ordered InSe0.5S0.5 (P1, triclinic) by r2SCAN+D3(BJ) → mixing energy relative to InSe and InS in the C2/m structure 5.766 meV/atom